InGaZnO4 (P2/m, No. 10), zinc divacancy, cation-ordered structure, lowest-energy configuration for each charge state by DD-r2SCAN (remark: not checked against measurements) => relaxation volume ΔV_rel of the -1 charge state, Fermi energy at the valence band edge -0.8 Å^3, relaxation volume at charge -1, Fermi level at the bottom of the conduction band -4.5 Å^3
bond scission in SiHI2* yielding SiHI* + I* on Si-terminated TiSi(210) (axes chosen so that b < c < a) by harmonic transition-state theory on r2SCAN+rVV10//rev-vdW-DF2 (remark: the same calculation in rev-vdW-DF2 missed its lab check on barriers; the path may not begin at the reactant's pose) => log10(k_rev/s⁻¹) at 300 °C, per site at unit coverages 11.2
RuAl(110) slab, initially bare, with Cl surface coverage of 8.0 atoms per square nanometre, A = 1.00 nm² per surface cell by r2SCAN+rVV10 (remark: r2SCAN+rVV10's magnetism here may be an artefact) => number of broken back bonds per cell 0.0
m-ZrO2(-111) surface hydroxylated with 4.5 bridge-bonded OH per nm², reaction O-H* + SiH2(NEt2)2 → O-SiH2(NEt2)* + HNEt2 (first ligand exchange), lateral cell area of 1.33 nm² by rev-vdW-DF2//r2SCAN+rVV10 (remark: not checked against measurements) => reactant adsorption energy (negative if bound) -1.47 eV, energy of reaction between isolated reactants and isolated products -0.37 eV, energy change from the separated reactants to the separated products, at the energetically preferred site found -1.21 eV